{"formula": "BaSn3O4", "sg": "Cm", "xc": "rev-vdW-DF2", "lattice constant a [Å]": 5.255, "lattice constant b [Å]": 4.852, "lattice constant c [Å]": 11.60, "density [g/cm³]": 6.261, "mean distance to the nearest neighbour [Å]": 2.186, "β of the conventional cell [°]": 90.97}
{"formula": "ZrTiO4", "sg": "Pmma", "xc": "DFT-PBE", "volume [Å³ per atom]": 13.1}
{"formula": "CaO6SrZr2", "sg": "Imm2", "case": "with the lattice vectors of SrCaRu2O6", "xc": "LDA+U", "computed smallest direct gap [eV]": 3.791}
{"formula": "Bi2Cl8Mg3S2", "sg": "C2/m", "xc": "r²SCAN+rVV10", "energy of formation [eV per atom]": -1.42}
{"formula": "NbSi4W3", "sg": "Pmm2", "xc": "DFT-PBEsol", "density of states within about 0.2 eV of the Fermi level [states/eV per atom]": 0.413}
{"formula": "Ta2WCN2", "sg": "Amm2", "case": "-1.5% uniaxial strain along [010]", "xc": "DFT-PBE", "volume [Å³ per atom]": 11.5}
{"formula": "Pb2Hg2SSe3", "sg": "Pm", "xc": "PET-OMat-S (machine-learned potential)", "energy of formation [eV per atom]": -0.33}
{"formula": "ZrMn", "sg": "Cmmm", "case": "on the lattice of NbMn", "xc": "rSCAN", "net moment [μB per atom]": 0.98}
{"formula": "HfTa2TiSi4", "sg": "Pmmm", "case": "at 10 GPa", "xc": "DFT-PBEsol", "lattice constant a [Å]": 3.551, "lattice constant b [Å]": 4.427, "lattice constant c [Å]": 7.456, "density [g/cm³]": 9.926, "mean distance to the nearest neighbour [Å]": 2.555, "shortest distance from Ta to its first shell of neighbours [Å]": 2.557}
{"formula": "GeO8Si3", "sg": "C2", "case": "+0.8% strain applied along the [010] axis", "xc": "DFT-PBEsol", "mean electron mass [electron masses]": 0.60}
{"formula": "Al2Ga2InN6Sc", "sg": "Cm", "case": "ε_biax = -0.5% in the (100) plane", "xc": "DFT-r2SCAN", "lattice constant a [Å]": 11.98, "lattice constant b [Å]": 3.254, "lattice constant c [Å]": 7.732, "density [g/cm³]": 4.975, "mean distance to the nearest neighbour [Å]": 1.942, "shortest distance from Ga to its first shell of neighbours [Å]": 1.909}
{"formula": "MnFeAs", "sg": "P4/nmm", "case": "+1.5% uniaxial strain along [110]", "xc": "DFT-PBE", "net moment [μB per atom]": 0.00}
{"formula": "Fe3MnPd2Pt2", "sg": "P4mm", "case": "with the lattice vectors of MnFe3Pd2Ni2", "xc": "DFT-PBE", "mean distance to the nearest neighbour [Å]": 2.602, "mean distance from the Pt site to its 12 nearest neighbours [Å]": 2.637}
{"formula": "AlGaIn4Sb6", "sg": "Pm", "xc": "PET-OMat-S (machine-learned potential)", "lowest optical phonon at the zone centre (negative if imaginary) [cm⁻¹]": 22.92}
{"formula": "CrO", "sg": "P42/mmc", "xc": "CHGNet 0.3.0 (machine-learned potential)", "volume [Å³ per atom]": 12.7}
{"formula": "Ga2AlN3", "sg": "I-4m2", "xc": "DFT-PBEsol", "bulk modulus [GPa]": 193}